Calculated properties

compound, case, functional, remark, "EB(Si 2p3/2) (adsorbate-free surface E_vac = 0, calibrated to one experimental line) [eV]", Si 2p3/2 BE shift from the substrate signal [eV]
H-terminated Si(100)-(2×1) (one H per dimer atom), "surface Si atom (bonded to H and 2 Si, and to Ga of the adsorbate; 0.1 Å above the adsorbate-free surface's top heavy atom) beside reacted GaCl3 (inserted into a surface Si-Si bond), surface coverage 0.85 nm⁻²", PBEsol ΔSCF on r2SCAN+rVV10 geometries, "its lab check passed, but had no case like this; other products may be lower", 104.11, 0.12
a-SiO2 (4.1 OH/nm²), "Si atom (in Cl3Si2; bonded to 3 Cl and Si) of the adsorbed product of the step O-H* + (O)2Si(SiCl3)Cl* → (O)3Si(SiCl3)* + HCl (earlier: Si2Cl6 binds at O-H and loses Cl as HCl, then the grafted group loses Cl as HCl to another O-H; SiCl3 = trichlorosilyl), surface coverage 0.69 nm⁻²", PBEsol ΔSCF on r2SCAN+rVV10 geometries, "its lab check passed, but had no case like this; one small patch, and a learned potential made the glass; the surface is metastable, as it has a lower form; the product may have lower forms", 108.41, -0.18